amorphous InGaZnO4 generated with a cooling rate of 270 K/ps, O atom (bonded to 1 In and 2 Ga; 3.40 Å from the defect) at an O vacancy holding one H (charge -1; as H on metal; the missing O was bonded to 1 In, 1 Ga and 2 Zn; nearest metals Ga at 1.9 Å, Zn at 2.1 Å, In at 2.3 Å, Ga at 2.4 Å and Zn at 2.5 Å)
functional: r²SCAN
remark: such values missed their lab check; a learned potential made the glass; metals trap two of the electrons, and in HSE06 such forms are almost never as stable as charge +1
quadrupole coupling C_Q of ¹⁷O: 4.62 MHz
field-gradient asymmetry η: 0.68